Simulation summary

Formula, System, Theory, Longest Al-C bond length within the adsorbate [Å], Al-H bond length within the adsorbate [Å]
AlH(CH3)2 adsorbed on Al/Sc-terminated Al3Sc(111) precovered with 8.6 CH3 per nm², 1.16 nm² cell, rev-vdW-DF2, 1.98, 1.62